* Na3VO3S in R3c: r2SCAN meta-GGA (remark: signs depend on the cell's orientation) d15 coefficient -1.7 pC/N, d22 coefficient 2.3 pC/N, d31 coefficient -1.7 pC/N, d33 coefficient 2.7 pC/N
* YBi(PO4)2 in I-4m2: r2SCAN meta-GGA (remark: signs depend on the cell's orientation) d15 coefficient 8.9 pC/N, d31 coefficient 2.9 pC/N
* Sn₃Ca₂O₈ in P6₃mc: r2SCAN meta-GGA (remark: signs depend on the cell's orientation) d15 coefficient 5.6 pC/N, d31 coefficient 2.9 pC/N, d33 coefficient -6.7 pC/N
* Ba3Ga3TaSi2O14 in P321: r2SCAN meta-GGA (remark: signs depend on the cell's orientation) d11 coefficient -5.4 pC/N, d14 coefficient -1.1 pC/N
* BaAg2SnSeS3 in P1: r2SCAN+rVV10 and r2SCAN (remark: signs depend on the cell's orientation) d11 coefficient 5.4 pC/N, d12 coefficient -2.6 pC/N, d13 coefficient -1.0 pC/N, d14 coefficient -0.4 pC/N, d15 coefficient 1.8 pC/N, d16 coefficient -1.3 pC/N
* YNb3(PO4)6 in R3: r2SCAN meta-GGA (remark: signs depend on the cell's orientation) d11 coefficient -0.6 pC/N, d14 coefficient 0.7 pC/N, d15 coefficient 0.5 pC/N, d22 coefficient 0.4 pC/N, d31 coefficient 1.3 pC/N, d33 coefficient -0.8 pC/N
* ZnSr₂SbAs in Cmc2₁: r2SCAN+rVV10 and r2SCAN (remark: signs depend on the cell's orientation) d15 coefficient -1.0 pC/N, d24 coefficient -27.7 pC/N, d31 coefficient 0.0 pC/N, d32 coefficient -13.6 pC/N, d33 coefficient 13.0 pC/N
* GaMg₂CuS₄ in I4̄2m: r2SCAN meta-GGA (remark: signs depend on the cell's orientation) d14 coefficient -7.8 pC/N, d36 coefficient -4.4 pC/N
* CuAu-I ordered In₀.₅Ga₀.₅As in P4̄m2: r2SCAN+rVV10 and r2SCAN (remark: signs depend on the cell's orientation) d15 coefficient 3.0 pC/N, d31 coefficient 1.9 pC/N
* half-Heusler ScPdBi in F-43m: r2SCAN meta-GGA (remark: signs depend on the cell's orientation) d14 coefficient 3.3 pC/N
* AuYTe₂ in Ima2: r2SCAN+rVV10 and r2SCAN (remark: signs depend on the cell's orientation) d15 coefficient -1.9 pC/N, d24 coefficient -0.5 pC/N, d31 coefficient -5.0 pC/N, d32 coefficient 1.6 pC/N, d33 coefficient -0.5 pC/N
* AgVP2Se6 in P1: r2SCAN+rVV10 and HSE06 (remark: signs depend on the cell's orientation) d11 coefficient -0.6 pC/N, d12 coefficient -0.2 pC/N, d13 coefficient -0.1 pC/N, d14 coefficient 2.0 pC/N, d15 coefficient -1.9 pC/N, d16 coefficient -5.1 pC/N
* V3Mo(PO4)6 in P1: r2SCAN+U and HSE06 (remark: signs depend on the cell's orientation) d31 coefficient 1.6 pC/N, d32 coefficient 0.2 pC/N, d33 coefficient 0.0 pC/N, d34 coefficient -0.1 pC/N, d35 coefficient -1.1 pC/N, d36 coefficient -0.4 pC/N
* Sb₂TeSe₂ in R3m: r2SCAN+rVV10 and r2SCAN (remark: signs depend on the cell's orientation) d15 coefficient -45.2 pC/N, d22 coefficient 27.1 pC/N, d31 coefficient 1.7 pC/N, d33 coefficient -17.4 pC/N
* Al₃Na₄Ge₃O₁₂Cl sodalite: r2SCAN meta-GGA (remark: signs depend on the cell's orientation) d14 coefficient 6.7 pC/N
* zinc-blende GeSi in F-43m: r2SCAN meta-GGA (remark: signs depend on the cell's orientation) d14 coefficient 0.5 pC/N
* ordered CuGaTe₀.₅S₁.₅ in C2: r2SCAN meta-GGA (remark: signs depend on the cell's orientation) d14 coefficient 0.2 pC/N, d16 coefficient 0.1 pC/N, d21 coefficient 0.1 pC/N, d22 coefficient 0.2 pC/N, d23 coefficient -0.7 pC/N, d25 coefficient 0.6 pC/N
* Sn₂PtRuTa₂ in I4̄2d: r2SCAN meta-GGA (remark: signs depend on the cell's orientation) d14 coefficient 9.9 pC/N, d36 coefficient 10.9 pC/N
* Ag₂SrGeSeS₃ in P1: r2SCAN meta-GGA (remark: signs depend on the cell's orientation) d11 coefficient -3.5 pC/N, d12 coefficient 4.0 pC/N, d13 coefficient 1.7 pC/N, d14 coefficient 4.8 pC/N, d15 coefficient -1.1 pC/N, d16 coefficient -3.0 pC/N
* NaBrO₃ in P2₁3: r2SCAN meta-GGA (remark: signs depend on the cell's orientation) d14 coefficient -1.8 pC/N [lab value: piezoelectric coefficient d14 = -2.4 pC/N]
* V₃TiO₈ in Cc: r2SCAN+U and HSE06 (remark: signs depend on the cell's orientation) d11 coefficient 1.0 pC/N, d12 coefficient 1.0 pC/N, d13 coefficient -0.9 pC/N, d15 coefficient 2.2 pC/N, d24 coefficient -0.4 pC/N, d26 coefficient -1.4 pC/N
* Sr3Ga3Ge2TaO14 in P321: r2SCAN meta-GGA (remark: signs depend on the cell's orientation) d11 coefficient -4.4 pC/N, d14 coefficient -0.2 pC/N
* monoclinic Ga₂S₃: r2SCAN meta-GGA (remark: signs depend on the cell's orientation) d11 coefficient 3.0 pC/N, d12 coefficient 0.5 pC/N, d13 coefficient -1.1 pC/N, d15 coefficient 3.7 pC/N, d24 coefficient 4.7 pC/N, d26 coefficient 1.3 pC/N
* Sr₃Ga₃Ge₂NbO₁₄ in P321: r2SCAN meta-GGA (remark: signs depend on the cell's orientation) d11 coefficient -4.5 pC/N, d14 coefficient -0.9 pC/N